Computed values

DFT-r2SCAN gives In2O3 in Pbca a minimum indium–oxygen bond distance d_min of 2.11 Å.
DFT-r2SCAN gives SrPtIrO₆ in #149 a minimum iridium–oxygen bond distance d_min of 1.94 Å, a minimum platinum–oxygen bond distance d_min of 2.00 Å and a minimum strontium–oxygen bond distance d_min of 2.51 Å.
DFT-r2SCAN predicts that RbSm2CuS4 in Cmcm has a minimum copper–sulfur bond distance d_min of 2.34 Å, a minimum samarium–sulfur bond distance d_min of 2.75 Å and a minimum rubidium–sulfur bond distance d_min of 3.25 Å.
r2SCAN+rVV10 gives RbFeS₂ in #71 a minimum iron–sulfur bond distance d_min of 2.21 Å and a minimum rubidium–sulfur bond distance d_min of 3.30 Å.
DFT-r2SCAN predicts that β-Li2SO4 in P21/c has a minimum sulfur–oxygen bond distance d_min of 1.48 Å and a minimum lithium–oxygen bond distance d_min of 1.91 Å.
DFT-r2SCAN predicts that CuHg₂BSe₄ in #82 has a minimum boron–selenium bond distance d_min of 2.08 Å, a minimum copper–selenium bond distance d_min of 2.40 Å and a minimum mercury–selenium bond distance d_min of 2.66 Å.
DFT-r2SCAN gives Y10Mn13C18 in I-43m a distance between nearest carbon atoms of 1.39 Å, a minimum manganese–carbon bond distance d_min of 1.87 Å, a distance between nearest manganese atoms of 2.25 Å and a minimum yttrium–carbon bond distance d_min of 2.50 Å.
DFT-r2SCAN predicts that Ba2LuSbO6 in Fm-3m has a minimum antimony–oxygen bond distance d_min of 1.99 Å, a minimum lutetium–oxygen bond distance d_min of 2.19 Å and a minimum barium–oxygen bond distance d_min of 2.96 Å.
r2SCAN+rVV10 predicts that Bi₄MgTe₇ in #164 has a minimum magnesium–tellurium bond distance d_min of 2.99 Å and a minimum bismuth–tellurium bond distance d_min of 3.04 Å.
DFT-r2SCAN predicts that Sc₂Zr₈O₁₉ in #115 has a minimum scandium–oxygen bond distance d_min of 1.96 Å and a minimum zirconium–oxygen bond distance d_min of 2.07 Å.
DFT-r2SCAN predicts that Ag₄CuF₅ in #87 has a minimum copper–fluorine bond distance d_min of 1.86 Å and a minimum silver–fluorine bond distance d_min of 2.36 Å.
r2SCAN+U gives Ca₄Ti₄O₁₁ in #6 a minimum titanium–oxygen bond distance d_min of 1.88 Å and a minimum calcium–oxygen bond distance d_min of 2.31 Å.
DFT-r2SCAN predicts that Ti2O(PO4)2 in P-1 has a minimum phosphorus–oxygen bond distance d_min of 1.51 Å and a minimum titanium–oxygen bond distance d_min of 1.71 Å.
DFT-r2SCAN gives SiO₂ in #9 a minimum silicon–oxygen bond distance d_min of 1.60 Å.
DFT-r2SCAN gives gamma-P3N5 in Imm2 a minimum phosphorus–nitrogen bond distance d_min of 1.57 Å.
DFT-r2SCAN predicts that AgNbS₃ in #63 has a minimum silver–sulfur bond distance d_min of 2.43 Å and a minimum niobium–sulfur bond distance d_min of 2.54 Å.
r2SCAN+rVV10 gives Cu₃(TeO₃)₂Br₂ in #12 a minimum tellurium–oxygen bond distance d_min of 1.84 Å, a minimum copper–oxygen bond distance d_min of 1.90 Å and a minimum copper–bromine bond distance d_min of 2.44 Å.
r2SCAN+U gives Sr₃NiPtO₆ in #167 a minimum platinum–oxygen bond distance d_min of 2.02 Å, a minimum nickel–oxygen bond distance d_min of 2.18 Å and a minimum strontium–oxygen bond distance d_min of 2.48 Å.
DFT-r2SCAN gives Pr₃SbO₇ in #63 a minimum antimony–oxygen bond distance d_min of 1.98 Å and a minimum praseodymium–oxygen bond distance d_min of 2.33 Å.
DFT-r2SCAN gives Pd3Tl2Se2 in R-3m a minimum palladium–selenium bond distance d_min of 2.46 Å and a minimum palladium–thallium bond distance d_min of 2.92 Å.
r2SCAN+rVV10 gives ordered CdTe₀.₂Se₀.₈ in #156 a minimum cadmium–selenium bond distance d_min of 2.64 Å and a minimum cadmium–tellurium bond distance d_min of 2.77 Å.
DFT-r2SCAN gives CuAlSiSe₄ in #82 a minimum silicon–selenium bond distance d_min of 2.29 Å, a minimum aluminum–selenium bond distance d_min of 2.41 Å and a minimum copper–selenium bond distance d_min of 2.42 Å.
DFT-r2SCAN predicts that AlMo₄S₈ in #160 has a minimum aluminum–sulfur bond distance d_min of 2.27 Å and a minimum molybdenum–sulfur bond distance d_min of 2.33 Å.
DFT-r2SCAN gives Ag₃RuO₄ in #91 a minimum ruthenium–oxygen bond distance d_min of 1.92 Å and a minimum silver–oxygen bond distance d_min of 2.13 Å.
DFT-r2SCAN gives hexagonal Fe₂P a minimum iron–phosphorus bond distance d_min of 2.18 Å.
r2SCAN+U predicts that Na₃CrCl₆ in #163 has a minimum chromium–chlorine bond distance d_min of 2.37 Å and a minimum sodium–chlorine bond distance d_min of 2.75 Å.
DFT-r2SCAN predicts that Hf₂ZrN₄ in #63 has a minimum hafnium–nitrogen bond distance d_min of 2.14 Å and a minimum zirconium–nitrogen bond distance d_min of 2.14 Å.
DFT-r2SCAN predicts that AlH3 in R-3c has a minimum aluminum–hydrogen bond distance d_min of 1.71 Å.
DFT-r2SCAN predicts that ordered Ba₀.₇₅Ca₀.₂₅O in #38 has a minimum calcium–oxygen bond distance d_min of 2.24 Å and a minimum barium–oxygen bond distance d_min of 2.66 Å.
r2SCAN+rVV10 predicts that Mn3Si2Te6 in P-31c has a distance between nearest silicon atoms of 2.32 Å, a minimum silicon–tellurium bond distance d_min of 2.51 Å and a minimum manganese–tellurium bond distance d_min of 2.88 Å.
DFT-r2SCAN predicts that KP₄N₇ in #62 has a minimum phosphorus–nitrogen bond distance d_min of 1.57 Å and a minimum potassium–nitrogen bond distance d_min of 2.88 Å.
DFT-r2SCAN gives MgInGaF₆ in #149 a minimum gallium–fluorine bond distance d_min of 1.90 Å, a minimum magnesium–fluorine bond distance d_min of 1.99 Å and a minimum indium–fluorine bond distance d_min of 2.76 Å.